Simulation summary

Within GGA-PBE, AlInSb2 [P-4m2, tetragonal] is found to have an energy of mixing from AlSb and InSb in the F-43m structure of 11.25 meV/atom.